Computed values

crystal  symmetry  case  method  remark  result
clean W(110) surface  -  reaction [C2H5O]* + Hf(NMe2)4 → NMe2* + [C2H5O]Hf(NMe2)3 (Hf(NMe2)4 = tetrakis(dimethylamido)hafnium) at a full inhibitor layer of ethanol (bound by EtOH → C2H5O* + ½ H2; 6.7 per nm²), less one molecule per cell,, 1.48 nm² supercell  rev-vdW-DF2//r2SCAN+rVV10  not checked against measurements; from a constrained structure, not a true saddle; its electronic state is in doubt; the reference layer relaxed to a lower form  activation barrier (from the adsorbed state) 3.71 eV
isolated neutral Co–Pd atom pair  -  lowest electronic state found, relative to the separated-atom limit  scalar-relativistic r2SCAN  not checked against measurements; r2SCAN's free Co atom has a configuration that isn't the lowest in CCSD(T)  interaction energy (0.9 Å apart) 193.1 eV; interaction energy (1 Å apart) 118.7 eV; interaction energy (1.1 Å apart) 73.38 eV; interaction energy (1.2 Å apart) 45.00 eV; interaction energy (1.3 Å apart) 27.24 eV; interaction energy (1.4 Å apart) 16.13 eV
a-SiO₂ surface at a coverage of 4.1 OH/nm²  -  band of the antisymmetric deformation of CH3 bonded to Si (4 modes per cell) at the reacting site after the step O-H* + O-SiMe2(NMe2)* → (O)2SiMe2* + HNMe2 (earlier: SiMe2(NMe2)2 binds at O-H and loses NMe2 as HNMe2), cell area 1.5 nm²  r2SCAN+rVV10  not checked against measurements; one small patch, and a learned potential made the glass; the product may have lower forms  infrared intensity (per cell, field normal to the surface) 4.4 km/mol
clean (100) facet of the cubic polymorph of TaN (distorted structure)  -  surface Ta atom (bonded to 5 N, and to C of the adsorbate; 0.6 Å below the adsorbate-free surface's top heavy atom) beside reacted hexafluorobutadiene (split into C4F2 (on N and Ta) and 4 × F (on Ta)), θ = 0.65 nm⁻²  PBEsol ΔSCF on r2SCAN+rVV10 geometries  its lab check passed, but had no case like this; the thin slab distorts; the surface is metastable, as it has a lower form; the slab is probably too thin, so it may be 0.4 eV off; other products may be lower  core-level Ta 4f7/2 binding-energy shift (relative to the substrate's own line) -0.14 eV
H-transfer step from adsorbed CH₃C(CH)C(CH)CH₃ to the Ru(101̄1) surface, CH₃C(CH)C(CH)CH₃* → CH₃C(C)C(CH)CH₃* + H*  -  -  rev-vdW-DF2  -  C-H distance in the transition state (breaking bond) 1.59 Å; magnitude of the transition state's imaginary frequency (rigid slab) 790 cm-1; net Bader charge on the adsorbate in the transition state -0.82 e; zero-point correction to the forward barrier -0.10 eV
Mn substituting for Co at the coincidence interface of Si-terminated CoSi2(111) with β-Si3N4(0001)  -  1 solute per 0.49 nm², 4:1 surface unit cell match, twist angle 0°, Si₃N₄ strain -1.2% and -1.2%  PBEsol  not checked against measurements; an idealized interface, with no sites tried inside the Si3N4  segregation energy from a substitutional site in bulk CoSi2 (negative if bound) (most stable site) -0.51 eV
transition state in the aqueous cleavage of the Si-O bond of Si(CH3)3-OSiH3 (a cluster model of a low-k organosilicate) by water (helped by F⁻)  -  3 further explicit waters, etchant at 1 mol/L, direct path with no adduct; at this point: Si-O forms, Si-O breaks and H transfer  B3LYP-D4/C-PCM  -  Si-O distance (bond to the leaving group) 2.293 Å; magnitude of the imaginary frequency 122 cm-1; Si-O distance (forming bond) 1.817 Å; angle between the forming bond and the bond to the leaving group 176 degrees
adsorbate-free (111) surface of CoSi₂ with Si/Co/Si as its top three atomic layers  -  surface Si atom (bonded to 3 Co and 3 Si, and to O of the adsorbate; 0.1 Å below the adsorbate-free surface's top heavy atom) beside intact adsorbed EtCOOH, θ = 0.91 nm⁻²  RPBE ΔSCF on r2SCAN+rVV10 geometries  its lab check passed, but had no case like this; at best metastable, as a reacted form is lower  core-level Si 2p3/2 binding energy (from the Fermi level, calibrated to one measured line) 99.80 eV; core-level Si 2p3/2 binding-energy shift (relative to the substrate's own line) 0.30 eV
gas-phase reaction Pb(OEt)2 → Pb(OEt) + OEt  -  -  PBE0-D3(BJ)  not checked against measurements  bond dissociation enthalpy at 298 K 255.9 kJ/mol; reaction entropy at 298 K and 1 bar 186 J/(mol K)
Ca-doped polar orthorhombic ZrO₂ (Pca2₁) with Ca on 3.12% of cation sites and charge-compensating vacancies on 1.56% of O sites  -  single-domain (111) epitaxial film at -3% in-plane biaxial strain, single Zr₃₁CaO₆₃ SQS, 1 ∥ long axis, 3 ∥ polarization defined relative to the fluorite phase  PBEsol  not checked against measurements  elastic constant C11 400 GPa; elastic constant C22 376 GPa; elastic constant C33 353 GPa; elastic constant C23 126 GPa; elastic constant C13 143 GPa; elastic constant C12 178 GPa
Al₇GaN₈  Cm, No. 8  interstitial Ru (Ruᵢ), ordered structure, atoms exchanged with the bulk elements  rev-vdW-DF2 with HSE06 band edges  a lower state may be missing; an unsure finite-size correction; not checked against measurements  formation energy with Fermi level in mid gap 7.72 eV; most stable charge with Fermi level in mid gap 2 e
dissociative electron attachment to gas-phase CHFI yielding I⁻ and CHF  -  -  PBE0-D3(BJ)//ωB97X-D3(BJ)  not checked against measurements  thermochemical threshold energy at 0 K -0.51 eV
amorphous InGaZnO_x (In/Ga/Zn molar ratio 5/1/3)  -  O atom (bonded to 4 In; 3.86 Å from the defect) at an O vacancy (charge +2; the missing O was bonded to 3 In and 1 Ga; nearest metals In at 2.3 Å, In at 2.3 Å, Ga at 2.5 Å, In at 2.6 Å and In at 3.4 Å)  HSE06 on r2SCAN geometries  such values missed their lab check; a learned potential made the glass  quadrupole coupling C_Q of ¹⁷O 2.87 MHz
formation of the YH(NH₂)⁺/H⁻ ion pair in electron collisions with free YH₂(NH₂) molecules  -  -  CCSD(T)//ωB97X-D3(BJ)  not checked against measurements  thermochemical threshold energy at 0 K 8.16 eV
the gas-phase dissociative electron attachment e⁻ + AsOF3 → AsF3⁻ + O  -  -  PBE0-D3(BJ)//ωB97X-D3(BJ)  not checked against measurements  thermochemical threshold energy at 0 K 1.96 eV
AlN(10-10), with one NH2 on each top Al and one H on each top N, after adsorbing 2.2 HF per nm²  -  0.93 nm² cell  r2SCAN+rVV10  -  number of broken back bonds in the cell 0.0
4-atom Pt nanocluster on the clean (101̄0) face of wurtzite-type ZnO  -  lowest-lying isomer found, unreacted with the support  rev-vdW-DF2  the same calculation in r2SCAN+rVV10 missed its lab check; rests on an intact structure that is metastable against reacting with the surface; the flat form isn't level  binding energy per atom against isolated adatoms (positive if bound) 1.17 eV; energy to detach one atom as an isolated adatom 1.58 eV; energy per atom relative to the bulk metal 1.71 eV; energy to split into adsorbed clusters of 2 and 2 atoms 2.61 eV
clean (110) face of InP  -  reaction Si (adatom) + In (top layer) → Si (top layer) + In (adatom) (incorporation of an adatom), 1.47 nm² surface cell  r2SCAN+rVV10  not checked against measurements  incorporation energy (negative if favourable) -1.25 eV
step in which adsorbed MoOCl₄ and adsorbed Si react to give adsorbed MoOCl₃ and adsorbed SiCl on Mo(321)  -  -  harmonic transition-state theory on rev-vdW-DF2  this method missed its lab check on barriers; close to its periodic image, so may depend on the cell's size; only an estimate, as no saddle converged; further bonds break past the saddle  log10 of the forward rate constant in s⁻¹ (200 °C, per site at unit coverages) 9.8; log10 of the forward rate constant in s⁻¹ (300 °C, per site at unit coverages) 10.2; log10 of the forward rate constant in s⁻¹ (400 °C, per site at unit coverages) 10.6; log10 of the backward rate constant in s⁻¹ (300 °C, per site at unit coverages) 7.4
amorphous In-Ga-Zn oxide (In:Ga:Zn = 2:2:1)  -  O atom (bonded to 2 In and 2 Zn at 1.96 to 2.23 Å), defect-free, quenched sample 5  HSE06 on r2SCAN geometries  such values missed their lab check; a learned potential made the glass  quadrupole coupling C_Q of ¹⁷O -1.95 MHz
dissociation of adsorbed SiHI into adsorbed SiH and an adsorbed I atom on Si-terminated IrSi(011) (axes b < a < c)  -  -  optB88-vdW//rev-vdW-DF2  not checked against measurements  reaction energy (each species adsorbed separately) 0.09 eV
O vacancy with added H near the interface of nitrided SiO2 on the polar faces of 4H-SiC  -  0.9 Å into the amorphous SiO2 from interface 1, the Si face, (0001), of 4H-SiC against nitrided SiO2  HSE06  one site in one model  net spin moment (charge state +1) 0.00 μB; length of the H atom's shortest bond, to Si (charge state +1) 1.666 Å; intrinsic atomic orbital (IAO) charge of the H atom (charge state +1) -0.18 e
amorphous HfO2 with 6.7 OH per nm²  -  reaction O-H* + HfCp2Me2 → O-Hf(C5H5)Me2* + CpH (HfCp2Me2 = bis(cyclopentadienyl)dimethylhafnium) at a full inhibitor layer of bis(dimethylamino)dimethylsilane (bound by SiMe2(NMe2)2 + H* → SiC4H12N* + C2H7N; 1.7 per nm²), 1.19 nm² cell, gas at 10 Pa  transition-state theory on rev-vdW-DF2//r2SCAN+rVV10  not checked against measurements; an upper limit; from a constrained structure, not a true saddle; includes a rearrangement of the surface; one patch of a glass that a learned potential made; the true top may be higher; with estimated vibrations  log10 of the rate constant of the reaction from the adsorbed state in s⁻¹ (250 °C) -14.0
atomic F adsorbed on TiN(111), with a full layer of O in the places of the next N, and H on one O in three  -  θ = 1.08 nm⁻²  RPA@PBEsol//r2SCAN+rVV10  not checked against measurements; an idealized termination; a bond of the surface opens  adsorption energy (negative if bound) -3.54 eV
zinc-blende GaAs  F-43m  interstitial Ru, charge +2, atom: Ga with 4 As at 2.40 to 2.50 Å and 1 Ru at 2.61 Å, 2.6 Å from the defect  HSE06 ΔSCF on r2SCAN geometries  such values missed their lab check, which had only other elements; one k-point can split like atoms by about 0.3 eV  core-level Ga 2p binding-energy shift (relative to the perfect crystal) 0.69 eV
gaseous SbMe  -  name: methylantimony  B2GP-PLYP-D3(BJ)//ωB97X-D3(BJ)  not checked against measurements  vertical ionization energy 7.96 eV; adiabatic ionization energy 7.90 eV; vertical electron affinity 0.85 eV; adiabatic electron affinity 0.93 eV; anion vertical detachment energy 0.91 eV
adsorbed cyclo-C(CH₂CH₃)CH₂CH₂CH₂CH on the (111) surface of iridium  -  -  optB88-vdW//rev-vdW-DF2  the same calculation in rev-vdW-DF2 missed its lab check  adsorption energy (negative if bound) -1.48 eV; formation energy (against CH4(g) and H2(g)) 4.40 eV
aqueous equilibrium [WO3(OH)]⁻ + C2H2O4 ⇌ [WO2(C2O4)(OH)(H2O)]⁻  -  ligand, in any protonation state: oxalate  LC-ωPBE-D3(BJ)/SMD//B3LYP-D4 with no outer waters  not checked against measurements, and ωB97M-V/SMD's mean absolute error on binding constants is 8.1 log units  log10 of the equilibrium constant at 25 °C 10.6
InGaZnO₄ with an amorphous structure  -  O atom (neighbours Ga at 1.91 Å (which has 4 O), Ga at 1.96 Å (5 O), Ga at 1.97 Å (3 O), In at 2.47 Å (6 O); 3.25 Å from the defect) at an O vacancy (charge 0; the missing O was bonded to 1 Ga and 3 Zn; nearest metals Ga at 1.5 Å, Zn at 1.5 Å, Zn at 2.6 Å, Zn at 2.7 Å and Ga at 3.6 Å), broadening width 1 eV, energies corrected to reproduce the experimental peak in ZnO  r2SCAN with half a core hole  such values missed their lab check; a learned potential made the glass  onset of the O K-edge absorption (where the cross-section reaches 0.25 Mb) 532.55 eV; centroid of the O K-edge absorption (over 528 to 548 eV) 539.17 eV; peak energy of the O K-edge absorption (1st of 3 peaks) 534.9 eV; peak energy of the O K-edge absorption (2nd of 3 peaks) 537.3 eV; peak energy of the O K-edge absorption (3rd of 3 peaks) 539.1 eV
B4 Al₀.₇₅Sc₀.₂₅N with 4.17% P occupancy of the anion site  -  unstressed, disorder represented by a single Al₃₆Sc₁₂P₂N₄₆ quasirandom cell  r2SCAN+rVV10  -  volume per cation site 23.05 Å³; c/a ratio 1.548; mean internal parameter u 0.3921
the aqueous cleavage of the Si-H bond of SiHF2-H by HF2⁻  -  3 further explicit waters, etchant at 1 mol/L, associative path  r2SCAN-D4/SMD//B3LYP-D4  this method missed its lab check  Gibbs energy of the reactant complex relative to the separated reactants (25 °C) 28.2 kJ/mol; Gibbs energy of the first intermediate relative to the separated reactants (adduct, 25 °C) -11.0 kJ/mol; Gibbs energy of the second intermediate relative to the separated reactants (adduct, 25 °C) 13.6 kJ/mol; Gibbs energy of the third transition state relative to the separated reactants (Si-H breaks and H transfer, 25 °C) 10.3 kJ/mol; Gibbs energy of the product complex relative to the separated reactants (25 °C) -122.5 kJ/mol
bis(hexafluoroacetylacetonato)palladium adsorbed on bare Cu(111)  -  not dissociated, surface concentration 0.67E14 cm-2  r2SCAN+rVV10  this method missed its lab check  adsorption energy (negative if bound) -2.08 eV